Computed values

MoAl2 (Cmcm), (001) facet, film thickness 7.3 Å
functional: DFT-HSE06
density of states within about 0.2 eV of the Fermi energy: 0.489 states/eV per atom

HfPdGe (P63mc), neutral palladium-on-germanium antisite defect (Pd_Ge), 36-atom supercell, referenced to the pure elements
functional: DFT-PBEsol
defect formation enthalpy ΔH_f: 1.31 eV

TiFeAs (P-62m)
functional: PET-OMat-S (machine-learned potential)
ΔH_f: -0.65 eV/atom

ScIn2S4 (Imma), neutral missing sulfur atom (v_S) (next to 2 In and 2 Sc), 28-atom supercell, referenced to the pure elements
functional: r²SCAN+SOC
defect formation enthalpy ΔH_f: 1.94 eV

YbLuO2Cl2 (P2/m)
functional: HSE06+D3(BJ)
remark: doubtful: it includes the strain energy of another functional's geometry
formation energy referenced to the R-3m phases of YbOCl and LuOCl: -0.028 meV/atom

PbCdSnTe3 (P1), neutral Pb-on-Te antisite (next to 3 Cd, 2 Pb and 1 Sn), 36-atom cell
functional: DFT-HSE06
calculated energy gap between occupied and unoccupied states: 0.000 eV

TlMnVBr6 (P312), neutral missing bromine atom (Va_Br), 27-atom supercell
functional: DFT-HSE06
density of states within about 0.4 eV of the Fermi energy: 0.098 states/eV per atom
near-E_F spin polarization: 100 %
total magnetization of the cell: 22 μ_B
maximum atom-resolved spin moment: 4.639 μ_B

V3AlC2 (P63/mmc), B substituting for C, 1 in 16
functional: SOGGA
density of states within about 0.4 eV of the Fermi energy: 0.476 states/eV per atom